First-principles data

TaFeAgO6 in P312, lattice parameters set to TaRuAgO6 values | r2SCAN | magnetic moment per atom 0.26 Bohr magnetons per atom
MnCN2 in P63/mmc | HSE06 (remark: not the ground state) | magnetic moment per atom 1.25 Bohr magnetons per atom
CoIr3 in I4/mmm | LDA | magnetic moment per atom 0.00 Bohr magnetons per atom
Mn3GaVSe8 in R3m | PBEsol (remark: doubtful) | magnetic moment per atom 0.42 Bohr magnetons per atom
KCoF3 in P4/mmm, +1.5% uniaxial strain along [001], other dimensions held | r2SCAN | magnetic moment per atom 0.00 Bohr magnetons per atom
Sc4RhCo2Hg in R-3m | HSE06 | magnetic moment per atom 0.34 Bohr magnetons per atom
Sc3FeO6 in Cmc21, spins alternating (001) planes | MS0 | magnetic moment per atom 0.00 Bohr magnetons per atom
Ta2CrFeRu2 in C2/m, +4.5% uniaxial strain along [100], other dimensions held | r2SCAN | magnetic moment per atom 0.54 Bohr magnetons per atom
B19 TiAu, -0.75% [010] uniaxial strain | LDA (VWN) | magnetic moment per atom 0.20 Bohr magnetons per atom
Cs2FeF6 in P-3m1, FM | HSE12s | magnetic moment per atom 0.44 Bohr magnetons per atom
Ti3Mg5 in Pmmm | LDA+SOC | magnetic moment per atom 0.00 Bohr magnetons per atom
FeOCl in P2/c | r²SCAN+rVV10 | magnetic moment per atom 0.00 Bohr magnetons per atom
MoInO4 in Cmmm | PBEsol+SOC | magnetic moment per atom 0.17 Bohr magnetons per atom
BaLaFeNbO6 in I-4 | vdW-DF2 | magnetic moment per atom 0.40 Bohr magnetons per atom
Sc2VAlO6 in R3 | LDA+U | magnetic moment per atom 0.20 Bohr magnetons per atom
MnPt2Al in Cmmm, +3% equibiaxial strain in (010) | r2SCAN (remark: not the ground state) | magnetic moment per atom 1.15 Bohr magnetons per atom
Ti3WRu3Co in P4mm | PBEsol | magnetic moment per atom 0.20 Bohr magnetons per atom
CrIr5 in Cmmm, parallel magnetic moments | PBEsol+SOC | magnetic moment per atom 0.14 Bohr magnetons per atom
Co2Sn3 in P-4c2 | LDA (remark: doubtful) | magnetic moment per atom 0.15 Bohr magnetons per atom
Fe6Mn3PdNi2 in P4/mmm | PBEsol (remark: doubtful) | magnetic moment per atom 0.74 Bohr magnetons per atom
HfTa2VO8 in C222, at 9 GPa | MS2 | magnetic moment per atom 0.22 Bohr magnetons per atom
Hf4V5 in I4/mmm | r²SCAN+D3(BJ) | magnetic moment per atom 0.99 Bohr magnetons per atom
Heusler MnRu2Sb | HSE06 | magnetic moment per atom 1.05 Bohr magnetons per atom
rhombohedral HoOF | HSE06 | magnetic moment per atom 1.33 Bohr magnetons per atom